Q: What does MS-PBEl give for Hf<sub>3</sub>Zr<sub>2</sub>Ge<sub>3</sub> in #193?
A: The density of states within about 0.4 eV of the Fermi level is 0.492 states/eV per atom.

Task: estimate the BLYP result for Al substituting for Ge in K4Au7Ge2 in R-3m (1 in 4).
Answer: density of states within about 0.4 eV of the Fermi level 0.240 states/eV per atom

Q: What does DFT-LDA give for Nb2Te in P4/nmm?
A: The density of states within about 0.4 eV of the Fermi level is 0.689 states/eV per atom.

Q: What does HISS give for a neutral W antisite on the Ti site (14-fold site) in Ti<sub>2</sub>V<sub>5</sub>W<sub>5</sub> in #156 (36 atoms per supercell)?
A: The density of states within about 0.4 eV of the Fermi level is 0.773 states/eV per atom.

Q: What does DFT (r2SCAN) give for substitutional Zr on the Sr site in Sr<sub>2</sub>HfAlO<sub>6</sub> in #225 (sublattice concentration 1/8)?
A: The density of states within about 0.4 eV of the Fermi level is 0.440 states/eV per atom.

Q: What does DFT (PBEsol) give for Hf<sub>5</sub>Zr<sub>7</sub>Fe<sub>2</sub>Ni<sub>2</sub> in #5?
A: The density of states within about 0.4 eV of the Fermi level is 1.051 states/eV per atom, the spin polarisation near the Fermi level is -1.42 %, the largest spin moment on one atom is 0.355 μB and the energy of mixing from Hf6FeNi and Zr6FeNi in the I4/mmm structure is 14.37 meV/atom.

Task: estimate the DFT (PBEsol) result for Mg<sub>3</sub>IrCu<sub>2</sub> in #164.
Answer: density of states within about 0.4 eV of the Fermi level 0.339 states/eV per atom

Task: estimate the hybrid DFT (HSE06) result for a neutral S antisite on the Cu site in Cu<sub>2</sub>Cr<sub>3</sub>SbS<sub>8</sub> in #166 (28 atoms per supercell).
Answer: density of states within about 0.4 eV of the Fermi level 0.132 states/eV per atom, spin polarisation near the Fermi level 28.15 %, net spin moment of the cell 16.14 μB and largest spin moment on one atom 2.900 μB

Q: What does hybrid DFT (HSE06) give for Tl2CuNiF6 in P4/mmm (remark: not the ground state; doubtful: it relaxed to a cell whose proportions differ from the given one's by over 8%)?
A: The density of states within about 0.4 eV of the Fermi level is 0.001 states/eV per atom and the largest spin moment on one atom is 1.813 μB.

Q: What does DFT (PBEsol) give for Ta<sub>9</sub>Nb<sub>2</sub> in #12?
A: The density of states within about 0.4 eV of the Fermi level is 1.329 states/eV per atom, the shear modulus (Hill average) is 67.17 GPa, the Young's modulus (Hill average) is 181.5 GPa, the Poisson's ratio (Hill average) is 0.351, the longitudinal speed of sound in a polycrystal is 4.343 km/s and the transverse speed of sound in a polycrystal is 2.080 km/s.

Task: estimate the hybrid DFT (HSE06) result for a neutral Ca antisite on the Y site in SrCa<sub>2</sub>YSe<sub>4</sub> in #10 (32 atoms per supercell).
Answer: density of states within about 0.4 eV of the Fermi level 0.210 states/eV per atom

Task: estimate the MS-PBEl result for 1T-TiSe2 in P-3m1.
Answer: density of states within about 0.4 eV of the Fermi level 0.274 states/eV per atom

Q: What does rev-vdW-DF2 give for substitutional Zr on the Hf site in HfNb<sub>4</sub>C<sub>3</sub> in #194 (25% Zr doping)?
A: The density of states within about 0.4 eV of the Fermi level is 0.573 states/eV per atom.

Q: What does TM give for ZrMnFeP<sub>2</sub> in #119?
A: The density of states within about 0.4 eV of the Fermi level is 0.601 states/eV per atom.

Q: What does rev-vdW-DF2 give for 1T-NbTe<sub>2</sub>?
A: The density of states within about 0.4 eV of the Fermi level is 0.630 states/eV per atom.

Q: What does BEEF-vdW give for Sc<sub>2</sub>Ni<sub>3</sub>Ge<sub>2</sub> in #8?
A: The density of states within about 0.4 eV of the Fermi level is 0.671 states/eV per atom.

Task: estimate the DFT (PBEsol) result for substitutional Al on the Si site (site 2 of 2) in LaThPt<sub>4</sub>Si<sub>4</sub> in #12 (sublattice concentration 1/12).
Answer: density of states within about 0.4 eV of the Fermi level 0.511 states/eV per atom

Q: What does BLYP give for Pd5Cu4 in I4/mmm?
A: The density of states within about 0.4 eV of the Fermi level is 0.889 states/eV per atom.

Q: What does DFT (PBEsol) give for substitutional Na on the Ca site in Sr<sub>2</sub>CaAu in #63 (sublattice concentration 1/6)?
A: The density of states within about 0.4 eV of the Fermi level is 0.905 states/eV per atom.

Task: estimate the rMS-RPBEl result for Sc<sub>4</sub>AsSe<sub>3</sub> in #65.
Answer: density of states within about 0.4 eV of the Fermi level 0.499 states/eV per atom

Q: What does DFT (PBEsol) give for Au substituting for Rh (site 2 of 3) in Sr2Rh4InAs3 in C222 (1 in 12)?
A: The density of states within about 0.4 eV of the Fermi level is 0.611 states/eV per atom.

Task: estimate the DFT-LDA result for a neutral Zn antisite on the Pd site (next to 4 Cu, 6 Pd and 4 Zn) in Pd<sub>3</sub>CuZn<sub>2</sub> in #123 (24 atoms per supercell).
Answer: density of states within about 0.4 eV of the Fermi level 0.330 states/eV per atom

Q: What does optB88-vdW give for Rh2NiInB in P4/mmm?
A: The density of states within about 0.4 eV of the Fermi level is 0.399 states/eV per atom.

Q: What does vdW-DF-cx give for Ba substituting for K (site 1 of 2) in K3Ta2PbO9 in P-3m1 (1 in 6)?
A: The density of states within about 0.4 eV of the Fermi level is 0.346 states/eV per atom.

Task: estimate the DFT (PBEsol) result for Ti<sub>6</sub>In<sub>2</sub>N in #164.
Answer: density of states within about 0.4 eV of the Fermi level 1.126 states/eV per atom

Task: estimate the BLYP result for substitutional Bi on the Co site in CoS in #164 (sublattice concentration 1/18).
Answer: density of states within about 0.4 eV of the Fermi level 1.020 states/eV per atom, spin polarisation near the Fermi level -13.59 %, net spin moment of the cell 11.13 μB and largest spin moment on one atom 1.393 μB

Q: What does HISS give for a neutral Mg vacancy in MgY<sub>2</sub>Cu<sub>2</sub> in #127 (30 atoms per supercell)?
A: The density of states within about 0.4 eV of the Fermi level is 0.696 states/eV per atom.

Q: What does hybrid DFT (HSE06) give for HfZr<sub>2</sub>PtAu<sub>2</sub>Al<sub>3</sub> in #38?
A: The density of states within about 0.4 eV of the Fermi level is 0.280 states/eV per atom, the shear modulus (Hill average) is 81.77 GPa, the Young's modulus (Hill average) is 208.6 GPa and the Poisson's ratio (Hill average) is 0.275.

Q: What does r2SCAN+SOC give for substitutional Ga on the Ni site in PdNiGe in #129 (12.5% Ga doping)?
A: The density of states within about 0.4 eV of the Fermi level is 0.406 states/eV per atom.

Task: estimate the MS-B86bl result for Zr3Nb2CN4 in Cm.
Answer: density of states within about 0.4 eV of the Fermi level 0.344 states/eV per atom

Q: What does DFT (PBEsol) give for substitutional Li on the W site in WAs<sub>2</sub> in #12 (sublattice concentration 1/12)?
A: The density of states within about 0.4 eV of the Fermi level is 0.371 states/eV per atom.

Q: What does DFT (PBEsol) give for Sc<sub>6</sub>O<sub>4</sub>N in #5?
A: The density of states within about 0.4 eV of the Fermi level is 0.378 states/eV per atom, the shear modulus (Hill average) is 105.5 GPa, the Young's modulus (Hill average) is 261.4 GPa, the highest zone-centre vibration of the computed cell is 543.7 cm⁻¹, the energy of mixing from Sc6N5 and Sc6O5 in the C2/m structure is -44.19 meV/atom and the Poisson's ratio (Hill average) is 0.239.